We ran HSE06 on Cd$_{2}$Cs$_{2}$SSe$_{2}$ (C2/m) ((100) biaxial strain, ε = +2%) and found that its computed VBM–CBM gap is 2.28 eV. We ran evGW0@r2SCAN on NbRhSn (F$\bar{4}$3m) and found that its computed VBM–CBM gap is 1.03 eV. When Co$_{3}$NiRh$_{2}$Ti$_{2}$ (Fmmm) is calculated with HSE06, the computed VBM–CBM gap is 0.00 eV. When Au2CaGeSe2Te2 (C2) is calculated with HISS+SOC (remark: doubtful: the cells may differ in a second way, such as a distortion that only some of them made, so their differences needn't come from the stated change), the computed VBM–CBM gap is 2.14 eV.